DFT results

Pt2CuAl (I4/mmm)
functional: MACE-MPA-0 (machine-learned potential)
bulk modulus B: 197 GPa

Y₅Zr₃N₈ (yttrium zirconium nitride) (R3̄m), Zr-site Ta, 1/6 substitution
functional: HSE06
energy of substitution: 1.8 eV

Ge₃LaPt₆Si (P6̄m2), neutral Ge vacancy, 33-atom supercell
functional: r2SCAN+SOC
electronic DOS in a window of about ±0.4 eV centered on the Fermi energy: 0.398 states/eV per atom

hexagonal Si₂W, Si-site Be, 1/18 substitution
functional: r2SCAN+D3(BJ)-ATM
energy of substitution: -0.4 eV

Cu₂InSSe₂ (Cc), (0 1 0) slab, 5.9-Å-thick slab
functional: PBEsol
WF: 5.6 eV

ScCuSe2 (P2/m), Sb substituting for Se (next to 2 Cu and 3 Sc), 1 in 16
functional: MACE-MPA-0 (machine-learned potential)
energy of substitution: 2.0 eV

BaLa₂SnO₆ (barium lanthanum tin oxide) (P2₁/c), (0 0 1) slab, 17.4-Å-thick slab
functional: HSE06
conduction band minimum below the vacuum level: 0.9 eV

TiSn₂PtSe₈ (titanium tin platinum selenide) (P3m1)
functional: HSE06
theoretical largest Eg near the Fermi energy: 0.400 eV
theoretical energy of the lowest unoccupied state relative to the highest occupied state: 0.400 eV

Rb₂AuCuTe₂ (rubidium gold copper telluride), slab model of the (100) surface, thickness: approx. 8 Å, indexing: ordered cell, substitution: Cs for outermost Rb
functional: PBEsol+SOC
ionisation energy: 3.0 eV

AsP₂Ta₃ (P6̄m2), (112̄0) slab, 5.0-Å-thick slab
functional: HISS
WF: 4.5 eV

Fe-Pt-Pd-Ni compound FePtPd₆Ni₈ (Cmmm)
functional: PBEsol+DMFT
theoretical bandgap: 0.0 eV

ScCoP (scandium cobalt phosphide) (Pnma), (0 1 0) slab, 7.4-Å-thick slab
functional: r2SCAN
ionisation energy: 4.0 eV

B₂La₃N₄ (Immm), (1 0 0) slab, 5.4-Å-thick slab
functional: HSEsol+SOC
theoretical bandgap: 0.0 eV

Sc-Li-Al-Ga compound Sc₄Li₂Al₃Ga (Amm2)
functional: PET-OMAD-S (machine-learned potential)
polycrystalline transverse sound velocity: 3.142 km s⁻¹
Debye temperature from elastic constants: 387.1 K

HgZnTe2 (Pmn21), (100) surface, 6.6 Å film
functional: r2SCAN
conduction band minimum below the vacuum level: 3.8 eV

Pd-Ag compound Pd₄Ag₃, slab model of the (101) surface, ~8 Å slab cut parallel to {771} of the cubic parent structure, with Mg occupying the outermost Ag sites
functional: HSE06
WF: 4.3 eV